First-principles data

According to r2SCAN's bands fitted to HSE06's (with spin-orbit coupling), monoclinic ZrSe₂S in P2₁/m, #11 (temperature: 300, bands: hse06, carriers: electrons, doping: 19) has a SOC-included HSE06 gap of the input bands of 1.09 eV.

At the r2SCAN's bands fitted to HSE06's (with spin-orbit coupling) level, rhombohedral MgBi₂I₂ in R3̄m, #166 (temperature: 300, bands: hse06, carriers: holes, doping: 19) shows a SOC-included HSE06 gap of the input bands of 0.45 eV.